First-principles data

r²SCAN run on Al₂Nb₃ (110) (space group P4/mbm) finished: electron work function = 3.61 eV
r²SCAN run on CoS₄Ti₂ (201) (space group C2/m) finished: electron work function = 5.01 eV
r²SCAN run on Zr2CoGe2 (space group C2/m), (31-1) surface finished: electron work function = 4.10 eV
r²SCAN run on Ge₃Y₅ (101̄1) (space group P6₃/mcm) finished: electron work function = 3.09 eV
r²SCAN run on CaO₆Sc₄ (010) (space group C2/m) finished: electron work function = 2.82 eV
r²SCAN run on MnB4 (space group Pnnm), (101) surface finished: electron work function = 4.92 eV
r²SCAN run on CaCoSi₂ (131) (space group Cmcm), no spin finished: electron work function = 3.88 eV
r²SCAN run on Ti5Te4 (space group I4/m), (110) surface finished: electron work function = 4.00 eV
r²SCAN run on CRe₂ (101̄3) (space group P6₃/mmc) finished: electron work function = 4.98 eV
r²SCAN run on FeIr₄ (120) (space group I4/m) finished: electron work function = 4.76 eV
r²SCAN run on dicobalt carbide (120) (space group Pnnm) finished: electron work function = 4.88 eV
r²SCAN run on FeCo3 (space group Pm-3m), (111) surface finished: electron work function = 5.15 eV
r²SCAN run on YWC2 (space group Pnma), (103) surface finished: electron work function = 3.36 eV
r²SCAN run on Ge₂NiTh₂Zn (110) (space group Pmm2) finished: electron work function = 3.54 eV
r²SCAN run on Al₂Co₃Ge₂ (114) (space group Immm) finished: electron work function = 4.69 eV
r²SCAN run on Al₄FeGd (010) (space group P2₁/m) finished: electron work function = 3.63 eV